Simulation summary

We ran rev-vdW-DF2 on a 2D slab of aluminum chloride (space group R-3) (2 monolayers) and found that its ionization potential is 8.06 eV.
When a neutral strontium-on-palladium antisite (7-fold site) in Sr<sub>3</sub>Pd<sub>8</sub>Au (space group C2/m) (36-atom simulation cell, with respect to the elemental phases) is calculated with r²SCAN, the formation energy is 0.77 eV.